Task: estimate the DFT (r2SCAN) result for a tungsten interstitial in 4H-silicon carbide (most stable geometry for each charge state) (remark: not checked against measurements).
Answer: ΔV_rel (q = +1, EF = EV) 15.7 Å³, trace of the relaxation volume tensor for q = +1, EF at the CBM 16.1 Å³, change in formation energy per unit tensile biaxial strain in the (001) plane for charge state +1 with the Fermi level at the valence band maximum -548 meV/% and strain derivative of the defect formation energy under uniaxial tension along [100], charge state +1, Fermi level at the VBM -219 meV/%